First-principles data

Formula  Symmetry  System  Functional  Mean Bader charge on 2 La atoms at 3.1 Å from the defect centre [e]  Bader charge of one O atom 3.1 Å from the defect center [e]  Bader charge of one La atom 3.4 Å from the defect center [e]  Mean Bader charge on 2 La atoms at 3.9 Å from the defect centre [e]  Bader charge of one O atom 4.1 Å from the defect center [e]  Bader charge of one La atom 4.1 Å from the defect center [e]
hexagonal La2O3  P-3m1  interstitial O next to interstitial O, charge -2, on the O site with 6 La at 2.73 Å  r2SCAN  2.08  -0.77  2.08  2.08  -1.35  2.08